Computed values

tetragonal C2 F1 V3 in P-4m2, #115 / DFT (r2SCAN) / N(E) within ~0.2 eV of EF 0.555 states/eV per atom / spin polarization near the Fermi level 6.20 % / largest local magnetic moment (spin contribution) 1.264 Bohr magnetons
monoclinic Ni3 Pd1 Si4 in Pm, #6 / DFT (LDA) / N(E) within ~0.2 eV of EF 0.272 states/eV per atom
orthorhombic Mo2 Pd1 Pt3 in Pmm2, #25, biaxially strained by +2% in the (001) plane / vdW-DF2 / N(E) within ~0.2 eV of EF 0.797 states/eV per atom / strain energy per atom 15.77 meV atom⁻¹ / average in-plane stress (tensile positive) 7.042 GPa
Mn2PdZn in P4/mmm, +2.4% biaxial strain in the (001) plane, other dimensions held / DFT (PBEsol) (remark: not the ground state) / N(E) within ~0.2 eV of EF 0.615 states/eV per atom / mean carrier speed at the Fermi energy 4.746 10⁵ m/s / spin polarization near the Fermi level -38.29 % / largest local magnetic moment (spin contribution) 3.759 Bohr magnetons
monoclinic Ba1 Sb2 in P21/m, #11 / PBE+D3 (remark: doubtful) / N(E) within ~0.2 eV of EF 0.125 states/eV per atom
Ge2S2TeSe, sheet, +0.8% biaxial strain in its plane / DFT (PBE) / N(E) within ~0.2 eV of EF 0.321 states/eV per atom / strain energy per atom 1.266 meV atom⁻¹ / mean in-plane 2D stress (positive = tensile) 0.704 N/m
tetragonal La1 Pd2 Sb2 in P4/nmm, #129 / rSCAN / N(E) within ~0.2 eV of EF 0.350 states/eV per atom
monoclinic Co1 Cu1 Ni2 in P2/m, #10 / DFT (PBE) / N(E) within ~0.2 eV of EF 1.285 states/eV per atom / mean carrier speed at the Fermi energy 2.415 10⁵ m/s / spin polarization near the Fermi level -71.82 % / largest local magnetic moment (spin contribution) 1.673 Bohr magnetons
rhombohedral Co3 Fe1 Ge1 Si3 in R3, #146 / DFT (PBEsol) / N(E) within ~0.2 eV of EF 0.641 states/eV per atom / spin polarization near the Fermi level -49.40 % / largest local magnetic moment (spin contribution) 0.394 Bohr magnetons
trigonal Pt2 Se4 Te2 V1 in P-3m1, #164 / MS2 / N(E) within ~0.2 eV of EF 0.340 states/eV per atom / spin polarization near the Fermi level 49.71 % / largest local magnetic moment (spin contribution) 1.761 Bohr magnetons
monoclinic Ge1 Si1 Ti1 Zr1 in Pm, #6, under an applied pressure of 12 GPa / DFT (PBEsol) / N(E) within ~0.2 eV of EF 0.248 states/eV per atom
hexagonal Mo1 Sb1 in P-6m2, #187 / DFT (r2SCAN) / N(E) within ~0.2 eV of EF 0.430 states/eV per atom / mean carrier speed at the Fermi energy 5.616 10⁵ m/s
WC-type molybdenum mononitride / rSCAN / N(E) within ~0.2 eV of EF 0.521 states/eV per atom / mean carrier speed at the Fermi energy 6.573 10⁵ m/s
romarchite (tin monoxide) / DFT (PBE) / N(E) within ~0.2 eV of EF 0.038 states/eV per atom
orthorhombic C3 Nb2 Ta1 in Immm, #71, biaxially strained by +1% in the (001) plane / DFT (PBEsol) / N(E) within ~0.2 eV of EF 0.338 states/eV per atom / strain energy per atom 4.877 meV atom⁻¹ / average in-plane stress (tensile positive) 6.649 GPa
1T-nickel ditelluride in P-3m1, #164, biaxially strained by -1.5% in the (10-10) plane / PBE+D3(BJ) / N(E) within ~0.2 eV of EF 0.522 states/eV per atom / mean carrier speed at the Fermi energy 6.254 10⁵ m/s / strain energy per atom 3.878 meV atom⁻¹ / average in-plane stress (tensile positive) -1.920 GPa